Relaxed structures from a DFT study of N on P's site at the P core of the 30° Shockley partial in BP (F-43m)

They can include metastable forms and reference structures, such as a clean host or a free molecule. Learned potentials proposed many of the starting structures, and made any amorphous part.

The defect in the dipole's cell (B288NP287, charge -2), relaxed in r2SCAN:
576
Lattice="17.1489 -15.7539 0.7958 16.2748 15.7539 -0.6512 0 0 12.8304" pbc="T T T"
P 10.006 7.531 -0.246
B 11.875 8.185 -0.155
B 22.996 8.212 -0.197
P 13.759 4.897 -0.102
P 19.335 4.914 -0.083
B 15.616 5.556 -0.082
B 21.172 5.581 -0.126
P 15.606 7.522 -0.095
P 21.159 7.538 -0.136
B 17.461 8.179 -0.091
P 17.474 10.143 -0.07
P 11.894 10.162 -0.136
B 13.769 10.805 -0.077
B 19.326 10.801 -0.087
P 17.54 2.289 -0.015
B 13.795 2.931 -0.048
B 19.375 2.952 -0.04
P 13.818 12.773 -0.015
P 19.362 12.764 -0.033
B 15.691 13.43 0.008
B 12.025 0.3 0.085
B 17.617 0.324 0.063
B 21.468 -2.281 0.212
P 10.171 -0.38 0.154
B 10.341 -2.327 0.259
P 23.42 -5.552 0.362
B 8.548 -4.928 0.378
B 25.29 -4.866 0.45
P 8.518 -2.96 0.378
P 25.293 -2.861 0.407
P 6.719 -5.598 0.469
B 4.933 -2.343 0.581
B 27.211 -2.253 0.729
P 5.113 -0.37 0.683
B 3.271 0.314 0.754
P 32.967 -0.336 0.92
P 3.392 2.292 0.948
B 31.152 0.335 0.966
B 5.293 2.911 1.016
P 27.368 -0.282 1.088
P 5.319 4.896 1.093
B 27.601 3.026 1.227
P 27.62 4.969 1.255
B 7.192 5.546 1.254
B 9.07 8.208 1.323
P 9.115 2.22 1.441
P 25.769 2.398 1.41
P 10.953 4.888 1.426
B 23.934 5.615 1.371
P 23.924 7.557 1.375
B 10.982 2.912 1.494
B 22.14 2.97 1.504
P 16.556 4.904 1.531
P 22.105 4.931 1.464
B 12.817 5.554 1.483
B 18.402 5.561 1.52
P 12.811 7.527 1.465
P 18.386 7.521 1.509
B 14.675 8.179 1.505
B 20.23 8.177 1.481
P 14.691 10.148 1.527
P 20.232 10.131 1.501
B 16.553 10.801 1.544
B 20.402 0.334 1.642
P 14.755 2.282 1.577
P 20.315 2.298 1.564
B 16.599 2.941 1.576
P 16.594 12.769 1.6
B 18.451 13.426 1.591
B 16.83 -12.773 1.743
P 13.015 -0.344 1.689
P 18.571 -0.33 1.671
P 24.075 -0.273 1.668
B 14.846 0.319 1.667
P 14.972 -13.434 1.751
P 16.871 -10.809 1.804
B 18.734 -10.158 1.821
P 18.748 -8.191 1.847
B 15.036 -7.53 1.842
P 15.019 -5.569 1.83
B 16.865 -4.915 1.821
P 11.284 -2.978 1.841
P 16.82 -2.951 1.774
B 13.108 -2.308 1.784
B 18.663 -2.294 1.772
B 9.264 0.269 1.783
B 13.188 -10.138 1.852
P 13.19 -8.183 1.869
B 20.611 -7.54 1.888
P 9.486 -5.607 1.949
P 20.602 -5.568 1.871
B 11.32 -4.935 1.881
B 22.463 -4.903 1.93
P 22.43 -2.929 1.864
B 24.283 -2.232 1.922
P 24.354 -8.217 2.03
B 9.498 -7.553 1.951
B 25.763 0.538 1.986
P 26.233 -5.553 2.097
B 5.797 -4.978 2.104
P 5.802 -3.036 2.15
B 7.628 -2.42 2.062
B 28.116 -4.923 2.252
P 28.155 -2.949 2.32
P 2.291 -0.341 2.348
B 30.057 -2.313 2.393
B 0.464 0.329 2.399
B 5.922 0.3 2.357
P 7.625 -0.539 2.493
P 30.245 -0.333 2.556
B 28.467 0.339 2.634
P 6.195 2.256 2.648
P 28.515 2.335 2.775
B 8.123 2.869 2.949
P 8.128 4.866 2.908
B 26.699 5.624 2.879
B 24.84 3.119 2.977
P 24.84 5.02 2.971
B 10.002 5.545 2.995
P 10.004 7.535 2.962
B 23.002 8.178 3.012
P 11.965 2.271 3.139
P 23.056 2.337 3.113
P 13.767 4.904 3.106
P 19.337 4.909 3.124
B 15.621 5.559 3.126
B 21.176 5.571 3.081
P 15.607 7.524 3.113
P 21.158 7.525 3.072
B 11.876 8.188 3.054
B 17.46 8.178 3.117
P 17.469 10.141 3.138
P 11.892 10.166 3.074
B 13.767 10.808 3.134
B 19.319 10.794 3.121
B 23.089 0.356 3.218
P 17.544 2.288 3.192
B 13.812 2.939 3.16
B 19.38 2.947 3.167
P 13.812 12.776 3.199
P 19.346 12.757 3.172
B 15.684 13.43 3.222
P 17.735 -13.441 3.332
P 15.797 -0.334 3.285
P 21.302 -0.316 3.281
B 12.114 0.308 3.29
B 17.632 0.324 3.267
B 14.076 -12.761 3.382
B 19.611 -12.785 3.355
P 14.103 -10.8 3.435
P 19.657 -10.819 3.423
B 15.954 -10.149 3.418
P 15.962 -8.186 3.441
B 17.816 -7.534 3.446
P 17.801 -5.569 3.434
B 14.089 -4.918 3.434
P 14.047 -2.957 3.391
P 19.611 -2.95 3.402
B 15.882 -2.298 3.367
B 21.457 -2.28 3.423
P 10.311 -0.365 3.36
B 21.533 -10.181 3.483
P 10.425 -8.19 3.541
P 21.549 -8.2 3.506
B 12.267 -7.534 3.485
P 12.251 -5.581 3.476
B 19.655 -4.915 3.455
B 10.362 -2.343 3.453
B 23.418 -7.542 3.6
P 23.421 -5.552 3.568
B 8.581 -5.022 3.588
P 8.57 -3.105 3.587
P 25.305 -2.873 3.609
P 6.724 -5.632 3.677
B 25.295 -4.872 3.654
B 4.908 -2.341 3.782
B 27.235 -2.265 3.919
P 4.955 -0.346 3.912
B 25.8 0.534 3.874
B 3.17 0.329 3.986
P 32.953 -0.336 4.148
P 27.479 -0.295 4.188
B 31.13 0.334 4.197
P 3.365 2.304 4.163
B 5.267 2.944 4.24
P 5.307 4.913 4.309
B 27.615 3.033 4.406
P 25.793 2.393 4.476
P 27.624 4.974 4.455
B 7.189 5.547 4.465
B 9.068 8.21 4.533
P 9.142 2.233 4.642
P 10.961 4.895 4.633
B 23.934 5.612 4.608
P 23.926 7.551 4.606
B 11 2.924 4.699
B 22.135 2.97 4.723
P 16.559 4.906 4.739
P 22.103 4.929 4.682
B 12.823 5.558 4.691
B 18.404 5.561 4.727
P 12.814 7.528 4.673
P 18.387 7.522 4.716
B 14.677 8.18 4.713
B 20.231 8.175 4.687
P 14.692 10.147 4.735
P 20.233 10.13 4.705
P 24.18 -0.268 4.764
P 14.763 2.285 4.787
P 20.31 2.297 4.781
B 16.604 2.942 4.785
B 16.552 10.799 4.752
P 16.593 12.765 4.809
B 18.446 13.425 4.8
P 13.046 -0.344 4.909
P 18.56 -0.33 4.897
B 9.379 0.29 4.945
B 14.866 0.32 4.88
B 20.385 0.332 4.872
P 14.966 -13.434 4.965
B 16.825 -12.774 4.956
P 16.869 -10.809 5.013
B 18.732 -10.157 5.03
P 15.019 -5.57 5.04
B 16.864 -4.915 5.03
P 16.82 -2.952 4.985
B 13.118 -2.309 4.991
B 18.661 -2.295 4.984
P 7.659 -0.547 4.989
B 13.191 -10.136 5.057
P 13.192 -8.183 5.078
P 18.747 -8.189 5.054
B 15.037 -7.529 5.05
B 20.612 -7.539 5.095
P 20.605 -5.565 5.078
B 11.325 -4.941 5.089
B 22.468 -4.898 5.136
P 11.293 -2.981 5.05
P 22.44 -2.92 5.068
B 24.306 -2.225 5.113
P 24.353 -8.215 5.238
B 9.505 -7.571 5.172
P 9.5 -5.638 5.173
B 7.652 -2.458 5.192
P 26.23 -5.55 5.308
B 5.799 -4.978 5.302
P 5.808 -3.032 5.338
B 28.111 -4.917 5.465
P 28.146 -2.939 5.537
B 5.97 0.293 5.496
B 30.042 -2.308 5.609
P 2.264 -0.342 5.573
B 0.46 0.33 5.618
P 30.164 -0.323 5.793
P 6.209 2.25 5.838
B 28.318 0.363 5.873
P 28.471 2.341 5.988
P 8.131 4.862 6.112
B 26.706 5.609 6.092
B 8.132 2.861 6.152
B 24.901 2.966 6.178
P 24.873 4.939 6.177
B 10.004 5.543 6.201
P 10.005 7.533 6.17
B 22.997 8.199 6.217
P 11.966 2.272 6.349
P 23.081 2.317 6.315
P 13.768 4.905 6.315
P 19.334 4.912 6.333
B 15.622 5.56 6.334
B 21.172 5.576 6.29
P 15.608 7.525 6.322
P 21.158 7.532 6.28
B 11.877 8.186 6.261
B 17.462 8.179 6.325
P 17.473 10.143 6.346
P 11.894 10.163 6.28
B 13.769 10.806 6.34
B 19.324 10.797 6.326
B 23.223 0.361 6.4
P 17.54 2.288 6.403
B 13.813 2.94 6.369
B 19.375 2.95 6.377
P 13.816 12.774 6.403
P 19.358 12.761 6.375
B 15.688 13.43 6.428
P 17.734 -13.44 6.544
P 15.789 -0.334 6.505
P 21.373 -0.317 6.47
B 12.11 0.308 6.494
B 17.618 0.323 6.484
B 14.056 -12.768 6.595
B 19.605 -12.779 6.57
P 14.096 -10.803 6.646
P 19.654 -10.815 6.635
B 15.95 -10.152 6.628
P 17.802 -5.569 6.643
B 14.087 -4.919 6.645
P 14.045 -2.958 6.603
P 19.616 -2.947 6.609
B 10.362 -2.332 6.649
B 15.879 -2.298 6.577
B 21.468 -2.281 6.628
P 10.302 -0.359 6.56
B 21.528 -10.171 6.697
P 15.961 -8.187 6.65
P 21.547 -8.196 6.717
B 12.266 -7.537 6.695
B 17.816 -7.535 6.655
P 12.249 -5.582 6.688
B 19.657 -4.915 6.663
P 10.423 -8.198 6.761
B 23.417 -7.54 6.809
P 23.419 -5.551 6.777
B 8.578 -4.995 6.784
P 8.563 -3.065 6.776
P 25.293 -2.861 6.823
P 6.724 -5.616 6.881
B 25.29 -4.866 6.865
B 4.929 -2.341 6.981
B 27.212 -2.253 7.145
P 5.022 -0.352 7.103
B 3.207 0.319 7.179
P 32.963 -0.337 7.348
B 31.15 0.335 7.391
P 3.375 2.296 7.365
B 5.275 2.931 7.44
P 27.37 -0.281 7.505
P 5.31 4.906 7.513
B 27.601 3.027 7.646
P 27.62 4.97 7.676
B 7.19 5.543 7.67
B 9.069 8.207 7.74
P 9.136 2.224 7.848
P 25.769 2.399 7.827
P 10.958 4.891 7.841
B 23.934 5.617 7.79
P 23.924 7.561 7.796
B 10.991 2.919 7.908
B 22.14 2.971 7.921
P 16.557 4.905 7.948
P 22.105 4.932 7.882
B 12.82 5.557 7.899
B 18.403 5.563 7.937
P 12.813 7.528 7.881
P 18.388 7.523 7.925
B 14.677 8.181 7.921
B 20.233 8.18 7.896
P 14.693 10.149 7.944
P 20.238 10.135 7.912
P 7.627 -0.527 8.015
P 14.755 2.283 8
P 20.315 2.299 7.981
B 16.599 2.942 7.995
B 16.555 10.803 7.96
P 16.6 12.769 8.016
B 18.458 13.427 8.006
P 13.009 -0.344 8.132
P 18.569 -0.329 8.091
P 24.075 -0.273 8.083
B 9.345 0.279 8.128
B 14.843 0.319 8.099
B 20.401 0.334 8.06
P 14.971 -13.434 8.171
B 16.828 -12.774 8.165
P 16.871 -10.809 8.222
B 18.733 -10.158 8.242
P 15.018 -5.569 8.25
B 16.864 -4.915 8.239
P 16.819 -2.951 8.193
B 13.107 -2.306 8.2
B 18.663 -2.294 8.19
B 13.188 -10.137 8.27
P 13.19 -8.182 8.288
P 18.747 -8.191 8.265
B 15.036 -7.529 8.26
B 20.611 -7.541 8.307
P 20.602 -5.568 8.289
B 11.319 -4.93 8.296
B 22.463 -4.903 8.346
P 11.282 -2.973 8.256
P 22.43 -2.929 8.28
B 24.283 -2.232 8.338
P 24.354 -8.218 8.445
B 9.495 -7.543 8.383
P 9.483 -5.594 8.389
B 7.649 -2.407 8.381
B 25.763 0.538 8.402
P 26.233 -5.554 8.513
B 5.804 -4.971 8.508
P 5.824 -3.028 8.539
B 28.116 -4.923 8.669
P 28.155 -2.949 8.736
B 6.024 0.285 8.717
B 30.057 -2.314 8.811
P 2.306 -0.342 8.787
B 0.475 0.326 8.832
P 30.245 -0.334 8.977
P 6.211 2.241 9.039
B 28.467 0.338 9.054
P 28.516 2.333 9.193
P 8.127 4.856 9.319
B 26.697 5.63 9.3
B 8.115 2.856 9.355
B 24.84 3.121 9.394
P 24.84 5.024 9.389
B 9.998 5.537 9.409
P 10.003 7.53 9.378
B 23.003 8.198 9.428
P 23.056 2.338 9.529
P 13.761 4.898 9.523
P 19.339 4.913 9.54
B 15.617 5.558 9.543
B 21.178 5.578 9.497
P 15.607 7.523 9.529
P 21.162 7.536 9.488
B 11.874 8.185 9.47
B 17.462 8.18 9.533
P 11.892 10.164 9.49
B 19.328 10.802 9.533
B 23.09 0.357 9.634
P 11.945 2.259 9.56
P 17.544 2.289 9.61
B 13.798 2.933 9.579
B 19.38 2.95 9.584
P 17.476 10.144 9.553
B 13.768 10.807 9.55
P 13.815 12.775 9.615
P 19.368 12.763 9.579
B 15.69 13.43 9.639
P 15.79 -0.332 9.711
P 21.303 -0.315 9.697
B 12.036 0.3 9.728
B 17.628 0.325 9.688
P 17.74 -13.443 9.754
B 14.077 -12.761 9.801
B 19.617 -12.789 9.78
P 19.659 -10.822 9.844
B 15.954 -10.149 9.836
P 14.037 -2.954 9.811
P 19.611 -2.95 9.818
B 15.875 -2.296 9.785
B 21.457 -2.279 9.839
P 10.185 -0.371 9.788
P 14.104 -10.8 9.853
B 21.535 -10.185 9.909
P 15.963 -8.186 9.858
P 21.55 -8.204 9.927
B 12.264 -7.526 9.903
B 17.816 -7.534 9.863
P 12.244 -5.571 9.895
P 17.801 -5.569 9.851
B 14.084 -4.915 9.853
B 19.655 -4.915 9.872
B 10.346 -2.325 9.85
P 10.42 -8.18 9.967
B 23.419 -7.544 10.016
P 23.421 -5.554 9.984
B 8.553 -4.927 10.016
P 8.526 -2.961 10.008
P 25.305 -2.874 10.024
P 6.726 -5.603 10.093
B 25.295 -4.872 10.07
B 4.939 -2.342 10.179
B 27.234 -2.265 10.334
P 5.119 -0.377 10.322
B 25.799 0.533 10.29
B 3.282 0.311 10.403
P 27.477 -0.296 10.604
P 32.962 -0.337 10.571
B 31.135 0.333 10.618
P 3.397 2.289 10.578
B 5.299 2.906 10.659
P 5.321 4.891 10.73
B 27.615 3.033 10.821
P 25.793 2.393 10.891
P 27.624 4.973 10.87
B 7.194 5.542 10.879
B 9.069 8.208 10.948
P 10.935 4.862 11.049
B 23.933 5.621 11.023
P 23.923 7.564 11.022
P 9.054 2.153 11.055
B 10.948 2.867 11.115
B 22.136 2.974 11.138
P 22.104 4.934 11.097
B 12.806 5.539 11.105
B 18.405 5.567 11.143
P 12.806 7.517 11.088
P 18.392 7.53 11.131
B 14.673 8.174 11.128
B 20.24 8.193 11.103
P 14.692 10.144 11.15
P 20.25 10.158 11.12
P 24.18 -0.268 11.179
P 14.752 2.283 11.204
P 20.312 2.299 11.196
B 16.599 2.942 11.2
P 16.557 4.907 11.154
B 16.556 10.799 11.166
P 16.605 12.766 11.222
B 18.467 13.424 11.212
P 12.995 -0.341 11.331
P 18.562 -0.329 11.312
B 14.837 0.32 11.3
B 20.386 0.333 11.287
P 14.969 -13.435 11.383
B 16.83 -12.775 11.374
P 16.872 -10.81 11.43
B 18.735 -10.159 11.448
B 16.864 -4.914 11.445
P 16.817 -2.951 11.4
B 13.096 -2.303 11.409
B 18.66 -2.294 11.399
B 8.997 0.127 11.399
B 13.19 -10.134 11.472
P 13.191 -8.18 11.492
P 18.749 -8.191 11.471
B 15.036 -7.528 11.465
B 20.613 -7.54 11.512
P 15.018 -5.568 11.455
P 20.605 -5.566 11.494
B 11.312 -4.922 11.506
P 11.265 -2.962 11.465
P 22.441 -2.921 11.483
B 24.306 -2.225 11.528
B 9.492 -7.536 11.59
P 9.475 -5.583 11.591
B 22.468 -4.898 11.551
B 7.631 -2.108 11.643
P 24.354 -8.22 11.653
P 26.23 -5.552 11.723
B 5.825 -4.931 11.719
N 7.644 -0.557 11.662
P 5.838 -2.964 11.758
B 28.111 -4.918 11.88
B 6.299 0.14 11.905
P 28.146 -2.94 11.952
B 30.043 -2.308 12.023
P 2.321 -0.345 11.979
B 0.496 0.326 12.029
P 30.162 -0.323 12.207
B 28.317 0.362 12.287
P 6.267 2.189 12.256
P 28.471 2.34 12.402
P 8.134 4.864 12.53
B 26.705 5.611 12.5
B 8.129 2.876 12.57
B 24.901 2.966 12.592
P 24.872 4.94 12.589
B 10.001 5.542 12.617
P 23.081 2.317 12.729
B 23.224 0.361 12.814
P 11.937 2.257 12.761
P 15.787 -0.333 12.912
P 21.374 -0.317 12.884
P 17.748 -13.443 12.957
B 14.056 -12.767 13.009
B 19.622 -12.787 12.982
P 19.661 -10.821 13.049
B 15.95 -10.151 13.042
P 14.038 -2.956 13.014
P 19.616 -2.947 13.022
B 15.874 -2.297 12.99
P 14.096 -10.803 13.059
B 21.536 -10.18 13.11
P 15.961 -8.187 13.064
P 21.55 -8.201 13.131
B 12.263 -7.533 13.107
B 17.816 -7.534 13.069
P 12.244 -5.576 13.098
P 17.803 -5.569 13.057
B 14.085 -4.918 13.058
B 19.658 -4.914 13.078
P 10.421 -8.195 13.165
B 23.419 -7.542 13.223
